Calculated properties

formula & symmetry & system & theory & E_strain [meV per atom] & average in-plane normal stress (+ tensile, − compressive) [GPa] \\
\hline
InGaSeTe & R3m, No. 160 & +1.5% (0001) biaxial strain & PBE+D4 & 3.118 & 1.101 \\